{"compound": "low-density a-InGaZnO4 model with ρ = 4.75 g·cm⁻³", "system": "In atom (bonded to 4 O at 1.98 to 2.12 Å), undefected host, quenched structure no. 4", "method": "LAK on r²SCAN geometries", "remark": "such values missed their lab check, which had only other elements; a learned potential made the glass", "¹¹⁵In C_Q [MHz]": -319}